First-principles data

Mg at the Rh(111)/3C-SiC(111) coincidence interface with Si-terminated SiC, one solute atom per 0.75 nm², matched at 4:3 surface cells, rotated by 30°, SiC strained by 0.7% and 0.7% / DFT-r2SCAN (remark: not checked against measurements; an idealized interface, with no sites tried inside the SiC; the conductor would break within itself first) / surface segregation energy, substitutional solute in bulk Rh to the Rh fracture surface, negative if bound: -0.69 eV
Ge at the Rh/TiN coincidence phase boundary with (111) planes facing each other and N-terminated TiN, one solute atom per 1.00 nm², matched at 16:13 surface cells, rotated by 13.9°, TiN strained by -0.4% and -0.4% / DFT-r2SCAN (remark: not checked against measurements; an idealized interface, with no sites tried inside the TiN; the host has moments that may be an artifact) / free-surface segregation energy of a solute from a substitutional site in bulk Rh to the TiN fracture surface (negative if bound): -0.59 eV
coherent Rh(111)/Ru(0001) interface doped with Mg, one solute atom per 0.75 nm², matched at 1:1 surface cells, rotated by 0°, Ru strained by -0.6% and -0.6% / DFT-r2SCAN (remark: not checked against measurements; an idealized interface, with no sites tried inside the Ru; the host has moments that may be an artifact; the conductor would break within itself first) / surface segregation energy, substitutional solute in bulk Rh to the Rh fracture surface, negative if bound: -0.65 eV
Mn at the coincidence interface of Rh(111) with N-terminated wurtzite AlN(000-1), one solute atom per 0.75 nm², matched at 4:3 surface cells, rotated by 30°, AlN strained by -0.1% and -0.1% / DFT-r2SCAN (remark: not checked against measurements; an idealized interface, with no sites tried inside the AlN) / surface segregation energy, substitutional solute in bulk Rh to the Rh fracture surface, negative if bound: -0.30 eV
Ni segregated at the Σ3 (112)[1-10] symmetric tilt grain boundary in fcc Rh, one solute atom per 0.71 nm² / DFT-r2SCAN (remark: not checked against measurements) / E_seg^FS (substitutional site in bulk Rh → most stable site on either fracture surface, negative = bound): -0.30 eV